Relaxed structures from a DFT study of the reaction O-Zr(NMe2)3* + H2O → O-Zr(NMe2)2(OH)* + HNMe2 (co-reactant's ligand exchange; following O-H* + Zr(NMe2)4 → O-Zr(NMe2)3* + HNMe2; the grafted Zr is bonded to one O and two OH of the surface) on hydroxylated hexagonal La2O3(0001), with 10.0 OH per nm²

They can include metastable forms and reference structures, such as a clean host or a free molecule. Learned potentials proposed many of the starting structures, and made any amorphous part.

A slab (C6H31La36N3O61Zr), relaxed in r2SCAN+rVV10 with the first 45 atoms held:
138
Lattice="11.7859 0 0 -5.893 10.2069 0 0 0 30" pbc="T T F"
O 1.963 1.134 6
O 5.891 1.134 6
O 9.82 1.134 6
O -0.001 4.536 6
O 3.927 4.536 6
O 7.856 4.536 6
O -1.966 7.938 6
O 1.963 7.938 6
O 5.891 7.938 6
La -0.001 2.267 6.603
La 3.928 2.267 6.603
La 7.856 2.267 6.603
La -1.965 5.67 6.603
La 1.963 5.67 6.603
La 5.892 5.67 6.603
La -3.93 9.072 6.603
La -0.001 9.072 6.603
La 3.928 9.072 6.603
O 3.926 0 8.106
O 7.855 0 8.106
O 11.784 0 8.106
O 1.962 3.402 8.106
O 5.891 3.402 8.106
O 9.82 3.402 8.106
O -0.002 6.805 8.106
O 3.926 6.805 8.106
O 7.855 6.805 8.106
La 1.96 1.131 9.585
La 5.888 1.131 9.585
La 9.817 1.131 9.585
La -0.005 4.533 9.585
La 3.924 4.533 9.585
La 7.853 4.533 9.585
La -1.969 7.936 9.585
La 1.96 7.936 9.585
La 5.888 7.936 9.585
O -0.004 2.265 10.241
O 3.924 2.265 10.241
O 7.853 2.265 10.241
O -1.968 5.668 10.241
O 1.96 5.668 10.241
O 5.889 5.668 10.241
O -3.933 9.07 10.241
O -0.004 9.07 10.241
O 3.924 9.07 10.241
O 5.868 1.038 12.014
O 1.9 1.165 12.04
O 9.887 1.198 12.032
O 5.895 7.944 11.954
O 3.969 4.562 12.099
O 7.781 4.573 12.092
O -1.916 7.873 12.119
O 1.937 7.892 12.138
O 0 4.567 12.288
La 3.906 2.221 12.687
La 7.839 2.21 12.678
La -2.067 5.636 12.75
La 5.874 5.793 12.728
La -3.962 9.084 12.741
La 0.002 9.059 12.665
La 3.993 9.128 12.725
La 0 2.242 12.8
La 2.056 5.636 12.789
O 5.863 2.733 14.238
O 6.032 9.908 14.22
O 2.49 3.17 14.346
O -4.028 7.148 14.31
O 4.046 7.321 14.266
O 3.61 0.078 14.441
O 8.15 0.211 14.369
O 9.131 3.218 14.366
H 5.847 3.638 14.646
O 0.013 8.592 15.002
O 5.809 5.175 15.164
O -1.696 5.826 15.155
O 1.739 5.793 15.209
O -0.144 2.384 15.336
La 1.885 1.284 15.703
La 5.891 7.81 15.744
La 5.872 0.728 15.761
La 8.024 4.7 15.791
La 2.18 8.018 15.826
La 9.598 1.419 15.867
La -2.063 7.996 15.887
La 3.702 4.531 15.981
La -0.011 4.616 16.175
O 4.066 2.094 16.726
O 4.389 9.486 16.802
O 7.243 2.538 16.881
O -4.082 9.367 16.899
O 4.009 6.666 17.133
O 7.745 6.558 17.307
O 1.51 9.839 17.269
O 1.778 3.513 17.411
O -1.96 3.607 17.361
O -0.061 7.032 17.445
O -1.179 9.628 17.648
H 7.465 2.138 17.73
H 4.131 2.235 17.676
H 6.046 3.595 17.736
H 4.036 9.272 17.674
H -4.215 9.076 17.805
H 3.581 6.969 17.955
O 5.348 4.174 18.124
H -1.911 10.089 18.065
H 5.72 5.064 18.181
H 7.904 6.67 18.248
H 2.007 3.403 18.338
H 9.522 3.569 18.273
H -0.408 6.784 18.318
Zr 0.588 9 18.855
H -2.682 8.162 19.044
H 8.544 1.109 19.123
H 1.324 5.819 19.238
N 2.287 7.685 19.322
H 3.065 5.712 19.53
H 3.524 9.347 19.738
H 7.567 2.425 19.84
C 2.158 6.304 19.75
H 4.359 7.784 19.821
C 7.906 1.379 19.972
C -2.315 7.847 20.026
C 3.401 8.298 20.026
N 6.796 0.464 20.088
N -0.904 8.078 20.118
H -2.59 6.781 20.165
H 1.989 6.214 20.836
H -2.888 8.405 20.789
H 8.546 1.377 20.87
H 5.583 1.9 21.057
H 3.272 8.285 21.122
C 5.947 0.868 21.191
H 5.082 0.209 21.266
C -0.424 7.718 21.438
H 0.637 7.966 21.546
H -0.534 6.641 21.65
H 6.481 0.844 22.155
H -0.965 8.256 22.235

A slab (C6H31La36N3O61Zr), relaxed in r2SCAN+rVV10 with the first 45 atoms held:
138
Lattice="11.7859 0 0 -5.893 10.2069 0 0 0 30" pbc="T T F"
O 1.963 1.134 6
O 5.891 1.134 6
O 9.82 1.134 6
O -0.001 4.536 6
O 3.927 4.536 6
O 7.856 4.536 6
O -1.966 7.938 6
O 1.963 7.938 6
O 5.891 7.938 6
La -0.001 2.267 6.603
La 3.928 2.267 6.603
La 7.856 2.267 6.603
La -1.965 5.67 6.603
La 1.963 5.67 6.603
La 5.892 5.67 6.603
La -3.93 9.072 6.603
La -0.001 9.072 6.603
La 3.928 9.072 6.603
O 3.926 0 8.106
O 7.855 0 8.106
O 11.784 0 8.106
O 1.962 3.402 8.106
O 5.891 3.402 8.106
O 9.82 3.402 8.106
O -0.002 6.805 8.106
O 3.926 6.805 8.106
O 7.855 6.805 8.106
La 1.96 1.131 9.585
La 5.888 1.131 9.585
La 9.817 1.131 9.585
La -0.005 4.533 9.585
La 3.924 4.533 9.585
La 7.853 4.533 9.585
La -1.969 7.936 9.585
La 1.96 7.936 9.585
La 5.888 7.936 9.585
O -0.004 2.265 10.241
O 3.924 2.265 10.241
O 7.853 2.265 10.241
O -1.968 5.668 10.241
O 1.96 5.668 10.241
O 5.889 5.668 10.241
O -3.933 9.07 10.241
O -0.004 9.07 10.241
O 3.924 9.07 10.241
O 5.867 1.042 12.006
O 1.907 1.16 12.03
O 9.882 1.202 12.042
O 5.892 7.949 11.955
O 3.975 4.548 12.103
O 7.785 4.578 12.086
O -1.91 7.865 12.137
O 1.94 7.904 12.129
O -0.009 4.566 12.306
La 3.905 2.215 12.691
La 7.834 2.216 12.69
La 5.871 5.794 12.723
La -3.966 9.083 12.741
La 0.009 9.068 12.658
La 3.992 9.131 12.73
La 0.01 2.231 12.803
La -2.071 5.627 12.768
La 2.06 5.644 12.77
O 6.039 9.93 14.207
O 5.849 2.69 14.265
O -4.018 7.175 14.347
O 4.054 7.302 14.255
O 8.133 0.232 14.38
O 2.48 3.123 14.358
O 9.11 3.259 14.381
O 3.57 0.042 14.469
H 5.862 3.613 14.636
O -0.009 8.616 14.992
O 5.826 5.15 15.113
O 1.747 5.776 15.133
O -1.719 5.852 15.223
O -0.145 2.38 15.333
La 1.872 1.265 15.72
La 5.866 7.804 15.743
La 5.884 0.727 15.818
La 8.018 4.715 15.846
La -2.057 8.044 15.841
La 2.147 8.004 15.842
La 9.589 1.434 15.871
La 3.719 4.522 15.956
La 0.017 4.614 16.135
O 4.066 2.117 16.731
O 4.392 9.502 16.781
O 7.327 2.491 16.886
O -4.061 9.299 16.926
O 3.896 6.682 17.104
O 1.481 9.8 17.311
O 1.793 3.546 17.421
O -1.925 3.65 17.37
O 7.275 6.415 17.442
O 0.251 7.022 17.399
H 3.993 2.211 17.686
H 4.029 9.308 17.653
O -1.187 9.599 17.691
H 7.518 2.124 17.758
H 6.004 3.623 17.8
H -4.244 9.064 17.841
H 5.943 5.162 17.985
O 5.398 4.347 18.05
H 3.756 6.782 18.052
H -1.994 9.893 18.123
H 9.606 3.626 18.297
H 0.093 6.64 18.282
H 7.567 6.738 18.299
H 1.972 3.495 18.364
H -2.055 6.847 18.413
H 5.572 1.635 18.893
Zr 0.59 8.926 18.92
C -2.053 7.027 19.493
H 4.418 8.26 19.517
H 3.418 9.734 19.642
H -2.915 7.693 19.726
N 2.312 7.952 19.718
H 3.25 6.036 19.832
C 5.973 1.639 19.91
N -0.797 7.562 19.921
H 6.733 2.442 19.964
H -2.29 6.056 19.967
C 3.517 8.701 19.991
H 1.489 6.061 20.075
N 6.508 0.346 20.251
C 2.411 6.617 20.261
H 5.156 1.955 20.582
H 3.743 8.748 21.07
H 2.582 6.627 21.351
C -0.723 7.549 21.368
C 7.022 0.363 21.601
H 7.788 1.146 21.732
H 0.25 7.909 21.707
H -0.856 6.533 21.777
H -1.491 8.187 21.839
H 1.591 9.614 21.853
H 6.234 0.565 22.345

A slab (C6H31La36N3O61Zr), relaxed in r2SCAN+rVV10 with the first 45 atoms held:
138
Lattice="11.7859 0 0 -5.893 10.2069 0 0 0 30" pbc="T T F"
O 1.963 1.134 6
O 5.891 1.134 6
O 9.82 1.134 6
O -0.001 4.536 6
O 3.927 4.536 6
O 7.856 4.536 6
O -1.966 7.938 6
O 1.963 7.938 6
O 5.891 7.938 6
La -0.001 2.267 6.603
La 3.928 2.267 6.603
La 7.856 2.267 6.603
La -1.965 5.67 6.603
La 1.963 5.67 6.603
La 5.892 5.67 6.603
La -3.93 9.072 6.603
La -0.001 9.072 6.603
La 3.928 9.072 6.603
O 3.926 0 8.106
O 7.855 0 8.106
O 11.784 0 8.106
O 1.962 3.402 8.106
O 5.891 3.402 8.106
O 9.82 3.402 8.106
O -0.002 6.805 8.106
O 3.926 6.805 8.106
O 7.855 6.805 8.106
La 1.96 1.131 9.585
La 5.888 1.131 9.585
La 9.817 1.131 9.585
La -0.005 4.533 9.585
La 3.924 4.533 9.585
La 7.853 4.533 9.585
La -1.969 7.936 9.585
La 1.96 7.936 9.585
La 5.888 7.936 9.585
O -0.004 2.265 10.241
O 3.924 2.265 10.241
O 7.853 2.265 10.241
O -1.968 5.668 10.241
O 1.96 5.668 10.241
O 5.889 5.668 10.241
O -3.933 9.07 10.241
O -0.004 9.07 10.241
O 3.924 9.07 10.241
O 5.899 7.935 11.948
O 5.881 1.038 12.01
O 1.902 1.175 12.042
O 9.879 1.187 12.029
O 3.985 4.563 12.09
O 7.783 4.57 12.095
O -1.934 7.886 12.133
O 1.925 7.89 12.156
O -0.005 4.566 12.273
La 3.921 2.22 12.683
La 7.847 2.216 12.678
La 5.878 5.791 12.74
La -3.987 9.102 12.745
La -0.009 9.062 12.671
La 4.001 9.116 12.72
La -0.006 2.237 12.796
La -2.066 5.633 12.753
La 2.054 5.624 12.766
O 5.885 2.726 14.223
O 5.92 9.925 14.183
O 2.526 3.238 14.323
O 9.195 3.225 14.34
O -4.061 7.209 14.318
O 4.072 7.239 14.252
O 3.607 0.144 14.447
O 8.164 0.158 14.395
H 5.869 3.598 14.688
O -0.025 8.611 15.015
O -1.724 5.837 15.146
O 5.852 5.171 15.236
O 1.696 5.845 15.176
O -0.055 2.409 15.323
La 2.173 8.067 15.75
La 5.885 0.728 15.815
La 1.984 1.374 15.752
La 9.7 1.398 15.806
La 8.047 4.658 15.845
La 5.88 7.799 15.771
La 3.687 4.614 15.905
La -2.129 8.019 15.87
La -0.019 4.641 16.153
O 4.194 2.277 16.719
O 7.48 2.388 16.721
O -4.196 9.415 16.825
O 4.308 9.449 16.807
O 3.909 6.656 17.167
O 7.862 6.629 17.251
O 1.809 3.547 17.371
O -1.893 3.626 17.398
O 1.4 9.664 17.354
O -0.221 6.976 17.523
H 4.188 2.223 17.691
H 7.522 2.277 17.677
H 3.944 9.249 17.677
O -1.293 9.635 17.664
H -4.174 9.178 17.757
H 3.475 6.916 17.996
H 7.897 6.7 18.209
H -1.852 10.205 18.206
H 2.101 3.408 18.275
H 9.671 3.519 18.327
H -0.717 6.661 18.297
Zr 0.423 8.774 18.851
H 8.198 1.041 18.976
H -2.904 8.456 19.158
H 1.142 5.64 19.355
O 4.347 1.654 19.452
H 2.903 5.552 19.528
N 2.078 7.513 19.478
H 5.206 1.146 19.643
C 2.001 6.114 19.836
H 4.161 7.633 19.917
H 3.304 9.184 19.854
C 7.739 1.218 19.953
H 7.418 2.275 20.018
C -2.57 8.017 20.103
C 3.204 8.135 20.149
N 6.634 0.297 20.154
H -3.022 7.007 20.188
N -1.136 7.989 20.16
H 4.014 1.924 20.311
H 8.525 1.089 20.713
H 1.904 5.963 20.925
H -3.018 8.61 20.922
H 3.106 8.117 21.249
C -0.72 7.394 21.414
C 6.212 0.371 21.547
H -0.996 6.327 21.487
H 0.364 7.464 21.54
H -0.586 9.991 21.696
H 6.006 1.412 21.852
H 1.091 10.202 22.235
H -1.182 7.893 22.284

A slab (C6H31La36N3O61Zr), relaxed in r2SCAN+rVV10 with the first 45 atoms held:
138
Lattice="11.7859 0 0 -5.893 10.2069 0 0 0 30" pbc="T T F"
O 1.963 1.134 6
O 5.892 1.134 6
O 9.82 1.134 6
O -0.001 4.536 6
O 3.927 4.536 6
O 7.856 4.536 6
O -1.966 7.938 6
O 1.963 7.938 6
O 5.892 7.938 6
La -0.001 2.267 6.603
La 3.928 2.267 6.603
La 7.856 2.267 6.603
La -1.965 5.67 6.603
La 1.963 5.67 6.603
La 5.892 5.67 6.603
La -3.93 9.072 6.603
La -0.001 9.072 6.603
La 3.928 9.072 6.603
O 3.926 0 8.106
O 7.855 0 8.106
O 11.784 0 8.106
O 1.962 3.402 8.106
O 5.891 3.402 8.106
O 9.82 3.402 8.106
O -0.002 6.805 8.106
O 3.926 6.805 8.106
O 7.855 6.805 8.106
La 1.96 1.131 9.585
La 5.888 1.131 9.585
La 9.817 1.131 9.585
La -0.005 4.533 9.585
La 3.924 4.533 9.585
La 7.853 4.533 9.585
La -1.969 7.936 9.585
La 1.96 7.936 9.585
La 5.888 7.936 9.585
O -0.004 2.265 10.241
O 3.924 2.265 10.241
O 7.853 2.265 10.241
O -1.968 5.668 10.241
O 1.96 5.668 10.241
O 5.889 5.668 10.241
O -3.933 9.07 10.241
O -0.004 9.07 10.241
O 3.924 9.07 10.241
O 5.868 1.048 12.015
O 1.894 1.166 12.042
O 9.892 1.184 12.026
O 5.895 7.935 11.954
O 3.973 4.564 12.1
O 7.784 4.565 12.094
O -1.911 7.873 12.113
O 1.937 7.91 12.137
O -0.008 4.559 12.257
La 3.898 2.226 12.683
La 7.853 2.205 12.68
La -2.064 5.633 12.745
La 5.88 5.784 12.729
La -3.96 9.07 12.727
La -0.006 9.074 12.674
La 3.999 9.119 12.731
La -0.008 2.247 12.804
La 2.04 5.644 12.753
O 5.858 2.765 14.214
O -5.735 9.934 14.207
O 2.44 3.208 14.326
O 9.222 3.216 14.324
O -4.025 7.124 14.29
O 4.064 7.266 14.262
O 3.631 0.089 14.394
O 8.175 0.198 14.37
H 5.855 3.642 14.677
O 0.004 8.657 15.021
O -1.654 5.839 15.147
O 1.686 5.862 15.13
O 5.828 5.185 15.228
O -0.091 2.387 15.429
La 1.878 1.182 15.641
La 5.846 0.781 15.79
La 8.055 4.682 15.783
La 5.898 7.739 15.767
La 2.156 8.064 15.815
La 9.619 1.414 15.874
La 3.656 4.609 15.868
La -2.05 7.987 15.906
La 0.009 4.628 16.148
O 4.016 2.274 16.694
O 7.401 2.477 16.704
O -4.115 9.259 16.788
O 4.385 9.453 16.778
O 3.934 6.648 17.165
O 7.87 6.538 17.265
O 1.476 9.844 17.276
O -1.905 3.642 17.391
O -0.036 7.113 17.474
H 3.903 2.201 17.648
O -1.249 9.721 17.649
H 7.443 2.299 17.65
O 1.921 4.166 17.717
H -4.149 9.19 17.747
H 4.049 9.235 17.655
H 3.548 6.946 18.004
H -1.957 10.158 18.131
H 1.768 2.721 18.193
H 7.881 6.596 18.224
O 1.704 1.699 18.263
H 9.55 3.664 18.293
H -0.355 6.775 18.325
H 2.079 4.778 18.443
H 0.93 1.508 18.798
Zr 0.543 9.063 18.872
H -2.673 8.058 18.984
H 8.415 1.258 19.123
N 2.278 7.87 19.476
H 3.519 9.569 19.585
H 7.362 2.576 19.712
H 3.037 5.908 19.825
H 1.257 6.063 19.786
H 4.391 8.03 19.753
C 7.724 1.549 19.922
N 6.642 0.604 20.029
C -2.34 7.838 20.002
C 3.446 8.556 19.994
C 2.183 6.564 20.087
N -0.945 8.14 20.14
H -2.577 6.775 20.208
H -2.971 8.427 20.694
H 5.309 2.048 20.816
H 8.313 1.624 20.852
C 5.706 1.044 21.044
H 4.863 0.356 21.108
H 3.423 8.662 21.092
H 2.177 6.609 21.189
C -0.515 7.906 21.503
H 0.525 8.222 21.641
H -0.578 6.843 21.792
H 6.172 1.11 22.041
H -1.124 8.47 22.23

A slab (C4H24La36N2O61Zr), relaxed in r2SCAN+rVV10 with the first 45 atoms held:
128
Lattice="11.7859 0 0 -5.893 10.2069 0 0 0 30" pbc="T T F"
O 1.963 1.134 6
O 5.891 1.134 6
O 9.82 1.134 6
O -0.001 4.536 6
O 3.927 4.536 6
O 7.856 4.536 6
O -1.966 7.938 6
O 1.963 7.938 6
O 5.891 7.938 6
La -0.001 2.267 6.603
La 3.928 2.267 6.603
La 7.856 2.267 6.603
La -1.965 5.67 6.603
La 1.963 5.67 6.603
La 5.892 5.67 6.603
La -3.93 9.072 6.603
La -0.001 9.072 6.603
La 3.928 9.072 6.603
O 3.926 0 8.106
O 7.855 0 8.106
O 11.784 0 8.106
O 1.962 3.402 8.106
O 5.891 3.402 8.106
O 9.82 3.402 8.106
O -0.002 6.805 8.106
O 3.926 6.805 8.106
O 7.855 6.805 8.106
La 1.96 1.131 9.585
La 5.888 1.131 9.585
La 9.817 1.131 9.585
La -0.005 4.533 9.585
La 3.924 4.533 9.585
La 7.853 4.533 9.585
La -1.969 7.936 9.585
La 1.96 7.936 9.585
La 5.888 7.936 9.585
O -0.004 2.265 10.241
O 3.924 2.265 10.241
O 7.853 2.265 10.241
O -1.968 5.668 10.241
O 1.96 5.668 10.241
O 5.889 5.668 10.241
O -3.933 9.07 10.241
O -0.004 9.07 10.241
O 3.924 9.07 10.241
O 5.868 1.039 12.013
O 1.891 1.171 12.04
O 9.894 1.197 12.032
O 5.896 7.948 11.951
O 3.961 4.571 12.105
O 7.774 4.556 12.093
O -1.906 7.869 12.122
O 1.946 7.9 12.137
O 0.002 4.556 12.254
La 3.904 2.23 12.68
La 7.841 2.2 12.69
La -2.069 5.619 12.743
La 5.875 5.791 12.735
La -3.953 9.072 12.705
La 0.006 9.064 12.679
La 3.992 9.126 12.722
La -0.006 2.254 12.802
La 2.04 5.641 12.789
O 5.843 2.732 14.234
O -5.697 9.96 14.221
O 2.455 3.175 14.334
O -4.03 7.131 14.277
O 4.088 7.308 14.255
O 3.625 0.082 14.383
O 8.182 0.187 14.382
O 9.161 3.195 14.365
H 5.848 3.632 14.658
O 0.023 8.592 15.015
O -1.681 5.794 15.1
O 5.833 5.155 15.185
O 1.731 5.848 15.209
O -0.107 2.396 15.487
La 1.853 1.183 15.592
La 5.914 7.775 15.75
La 5.813 0.752 15.791
La 8.028 4.675 15.818
La -2.076 7.965 15.828
La 2.218 8.078 15.838
La 9.599 1.437 15.905
La 3.665 4.573 15.943
La -0.015 4.671 16.251
O 3.932 2.2 16.77
O 7.344 2.464 16.766
O 4.331 9.441 16.788
O -4.09 9.391 16.923
O 4.239 6.595 17.141
O 7.884 6.648 17.251
O 1.342 9.816 17.257
O -1.968 3.649 17.412
O -0.486 6.908 17.498
H 3.981 2.08 17.725
H 7.416 2.223 17.698
O 1.925 4.332 17.719
H -4.144 8.873 17.732
H 4.095 9.209 17.694
O -1.263 9.687 17.657
H 3.756 6.871 17.934
H -2.122 9.889 18.038
H 7.889 6.594 18.211
H 9.548 3.603 18.333
H -0.993 6.787 18.318
H 1.807 6.526 18.46
O 2.03 7.469 18.485
H 2.048 3.936 18.584
Zr 0.441 8.82 18.757
H 8.732 0.468 19.03
H -2.987 8.762 19.591
C 8.285 0.709 19.998
H 8.127 1.806 20.039
N -1.079 8.062 20.077
N 1.157 10.189 20.179
C -2.482 8.15 20.347
H -2.982 7.161 20.36
H 9.025 0.479 20.781
H 0.68 7.225 20.884
H -0.76 6.223 21.109
C -0.402 7.267 21.081
H -2.701 8.608 21.328
C 6.463 0.318 21.457
H 6.285 1.404 21.544
H -0.385 10.016 21.582
H -0.516 7.676 22.099
H 7.116 0.041 22.301

A slab (C4H24La36N2O61Zr), relaxed in r2SCAN+rVV10 with the first 45 atoms held:
128
Lattice="11.7859 0 0 -5.893 10.2069 0 0 0 30" pbc="T T F"
O 1.963 1.134 6
O 5.891 1.134 6
O 9.82 1.134 6
O -0.001 4.536 6
O 3.927 4.536 6
O 7.856 4.536 6
O -1.966 7.938 6
O 1.963 7.938 6
O 5.891 7.938 6
La -0.001 2.267 6.603
La 3.928 2.267 6.603
La 7.856 2.267 6.603
La -1.965 5.67 6.603
La 1.963 5.67 6.603
La 5.892 5.67 6.603
La -3.93 9.072 6.603
La -0.001 9.072 6.603
La 3.928 9.072 6.603
O 3.926 0 8.106
O 7.855 0 8.106
O 11.784 0 8.106
O 1.962 3.402 8.106
O 5.891 3.402 8.106
O 9.82 3.402 8.106
O -0.002 6.805 8.106
O 3.926 6.805 8.106
O 7.855 6.805 8.106
La 1.96 1.131 9.585
La 5.888 1.131 9.585
La 9.817 1.131 9.585
La -0.005 4.533 9.585
La 3.924 4.533 9.585
La 7.853 4.533 9.585
La -1.969 7.936 9.585
La 1.96 7.936 9.585
La 5.888 7.936 9.585
O -0.004 2.265 10.241
O 3.924 2.265 10.241
O 7.853 2.265 10.241
O -1.968 5.668 10.241
O 1.96 5.668 10.241
O 5.889 5.668 10.241
O -3.933 9.07 10.241
O -0.004 9.07 10.241
O 3.924 9.07 10.241
O 5.889 7.905 11.936
O 5.868 1.065 12.029
O 1.897 1.154 12.025
O 9.884 1.184 12.011
O 3.956 4.561 12.099
O 7.79 4.584 12.069
O -1.899 7.89 12.137
O 1.944 7.908 12.12
O -0.001 4.562 12.418
La 3.887 2.232 12.679
La 7.866 2.243 12.691
La 5.877 5.763 12.744
La -3.981 9.068 12.713
La 0.026 9.082 12.662
La 4.003 9.114 12.731
La -0.011 2.204 12.791
La -2.084 5.65 12.78
La 2.067 5.671 12.791
O 5.831 2.848 14.151
O 6.027 9.75 14.174
O 8.142 0.287 14.292
O -4.002 7.123 14.281
O 4.04 7.247 14.255
O 3.6 0.124 14.432
O 2.411 3.197 14.361
O 9.232 3.336 14.37
H 5.879 3.69 14.676
O 0.03 8.632 15.011
O 1.723 5.821 15.212
O -1.617 5.933 15.207
O -0.155 2.148 15.29
O 5.841 5.215 15.261
La 5.872 0.819 15.69
La 5.887 7.809 15.728
La 1.934 1.288 15.769
La -0.021 4.399 15.818
La -2.116 8.1 15.768
La 3.673 4.582 15.939
La 8.075 4.765 15.881
La 2.174 8.055 15.86
La 9.47 1.395 15.962
O 7.342 2.611 16.707
O 4.129 2.234 16.776
O 4.363 9.443 16.786
O -4.124 9.406 16.892
O 1.634 10.086 17.083
O 4.003 6.617 17.203
O 1.697 3.571 17.32
O -1.827 3.663 17.324
O -3.828 6.728 17.306
O -1.109 9.575 17.515
H 7.081 2.356 17.614
H 4.494 2.129 17.673
H -4.09 8.891 17.704
H 4.011 9.32 17.678
O 1.113 7.61 18.042
H 3.762 6.855 18.103
H -1.776 10.016 18.052
H 1.864 3.369 18.243
H -1.936 3.616 18.277
H -3.759 6.689 18.264
H 1.011 6.884 18.661
Zr 0.785 9.61 18.868
O 6.011 1.43 18.96
H 8.898 1.489 19.023
H -1.317 7.142 19.127
H 10.332 0.544 19.504
C 9.305 0.831 19.8
H 5.956 1.889 19.801
N 2.545 9.903 19.997
C -1.399 7.571 20.132
H -2.443 7.926 20.255
N -0.44 8.623 20.309
H 9.409 1.443 20.713
H -1.271 6.75 20.86
H 4.023 8.645 20.857
C 3.02 9.058 21.068
H 2.337 8.219 21.22
C -0.524 9.193 21.635
H -1.516 9.629 21.846
H 0.219 9.988 21.76
H 3.101 9.601 22.025
H -0.332 8.446 22.425

A slab (C4H24La36N2O61Zr), relaxed in r2SCAN+rVV10 with the first 45 atoms held:
128
Lattice="11.7859 0 0 -5.893 10.2069 0 0 0 30" pbc="T T F"
O 1.963 1.134 6
O 5.891 1.134 6
O 9.82 1.134 6
O -0.001 4.536 6
O 3.927 4.536 6
O 7.856 4.536 6
O -1.966 7.938 6
O 1.963 7.938 6
O 5.891 7.938 6
La -0.001 2.267 6.603
La 3.928 2.267 6.603
La 7.856 2.267 6.603
La -1.965 5.67 6.603
La 1.963 5.67 6.603
La 5.892 5.67 6.603
La -3.93 9.072 6.603
La -0.001 9.072 6.603
La 3.928 9.072 6.603
O 3.926 0 8.106
O 7.855 0 8.106
O 11.784 0 8.106
O 1.962 3.402 8.106
O 5.891 3.402 8.106
O 9.82 3.402 8.106
O -0.002 6.805 8.106
O 3.926 6.805 8.106
O 7.855 6.805 8.106
La 1.96 1.131 9.585
La 5.888 1.131 9.585
La 9.817 1.131 9.585
La -0.005 4.533 9.585
La 3.924 4.533 9.585
La 7.853 4.533 9.585
La -1.969 7.936 9.585
La 1.96 7.936 9.585
La 5.888 7.936 9.585
O -0.004 2.265 10.241
O 3.924 2.265 10.241
O 7.853 2.265 10.241
O -1.968 5.668 10.241
O 1.96 5.668 10.241
O 5.889 5.668 10.241
O -3.933 9.07 10.241
O -0.004 9.07 10.241
O 3.924 9.07 10.241
O 5.878 1.043 12.017
O 1.896 1.172 12.04
O 9.884 1.187 12.035
O 5.896 7.933 11.951
O 3.979 4.565 12.1
O 7.779 4.567 12.088
O -1.927 7.883 12.133
O 1.937 7.894 12.14
O -0.002 4.564 12.271
La 3.913 2.219 12.687
La 7.848 2.216 12.683
La -2.07 5.629 12.746
La 5.881 5.789 12.745
La -3.982 9.094 12.744
La 0 9.063 12.662
La 3.999 9.116 12.731
La -0.004 2.242 12.797
La 2.053 5.636 12.763
O 5.872 2.754 14.222
O 5.965 9.895 14.217
O 2.516 3.206 14.348
O -4.058 7.19 14.312
O 4.072 7.257 14.271
O 3.603 0.144 14.434
O 8.169 0.178 14.391
O 9.175 3.226 14.355
H 5.873 3.626 14.688
O 0 8.625 14.992
O -1.71 5.824 15.117
O 1.711 5.834 15.166
O -0.072 2.385 15.322
O 5.856 5.184 15.252
La 1.955 1.335 15.745
La 5.886 0.745 15.783
La 9.672 1.399 15.831
La 5.888 7.802 15.772
La -2.097 8.003 15.839
La 2.162 8.048 15.804
La 3.686 4.609 15.91
La 8.053 4.67 15.861
La -0.014 4.634 16.137
O 4.195 2.276 16.749
O 7.464 2.407 16.74
O 4.308 9.436 16.805
O -4.151 9.411 16.899
O 3.917 6.629 17.186
O 7.942 6.643 17.28
O 1.397 9.729 17.332
O -1.884 3.628 17.395
O 1.813 3.55 17.38
O -0.17 6.996 17.417
O -1.298 9.679 17.581
H 4.157 2.182 17.707
H 7.499 2.224 17.686
H 3.99 9.229 17.691
H -4.165 8.993 17.766
H 3.458 6.911 17.999
H -2.091 9.909 18.073
H -3.658 6.695 18.223
H -0.661 6.72 18.212
H 1.973 3.51 18.326
H 9.673 3.564 18.326
Zr 0.391 8.851 18.811
H 8.106 1.08 19.325
H 1.145 5.752 19.343
N 2.102 7.615 19.381
H 2.873 5.662 19.726
H 3.3 9.311 19.728
O -1.172 7.81 19.769
H 6.916 2.281 19.899
C 1.954 6.261 19.872
H 4.162 7.771 19.91
C 7.37 1.292 20.107
C 3.193 8.277 20.073
N 6.38 0.244 20.166
H -1.18 7.541 20.689
H 4.91 1.494 21.042
H 1.729 6.222 20.952
H 7.921 1.401 21.056
C 5.416 0.526 21.207
H 3.043 8.323 21.165
H -1.244 9.957 21.237
H 5.884 0.585 22.202
